Pt2IrY3Mg3 in P-62m, no. 189, (10-10) facet, 18.9 Å slab by DFT-LDA -> calculated Eg 0.00 eV
Sn2Au3Sr in C2/m, no. 12, (001) facet, 13.2 Å slab by GGA-PBEsol -> density of electronic states g(E) within roughly 0.2 eV on either side of the Fermi level 0.323 states/eV per atom
VTi2O5 in C2/c, no. 15, neutral oxygen monovacancy (v_{O}) (next to 3 Ti and 1 V), 32-site supercell by r²SCAN -> avg. 1NN radial relaxation around the defect (+ outward, − inward) 0.001 Å, displacement d_max of the most displaced host atom 0.124 Å
AuNaSe2 in P21/c, no. 14, (100) facet, 13.6 Å slab by HSE12s+SOC (remark: doubtful: it includes the strain energy of another functional's geometry) -> surface energy per unit area 0.26 J m-2
CdSn4Te5 in I4/mmm, (100) surface, 8.8 Å film by HSE -> electron affinity (EA) 3.87 eV
dititanium carbide, (100)-oriented film, thickness of about 10 Å, with substitution of the outermost Ti by Cr by GGA-PBEsol -> nearest-neighbor distance averaged over all atoms 2.055 Å, out-of-plane distance between the outermost atoms 8.540 Å, distance from a substituted site to the nearest host atom in the film 1.939 Å
HCoOCl in P63mc, no. 186 by HSE -> net magnetic moment μ 0.75 μ_B/atom
Zn2SnGeN4 in Pmn21, S substituting for N (site 1 of 3), 1 in 16 by r²SCAN -> unit-cell parameter a 6.583 Å, cell parameter along the b axis 5.784 Å, lattice constant c 5.407 Å, average bond length at the dopant site (4 nearest neighbors) 2.355 Å, change in average atomic volume 4.301 %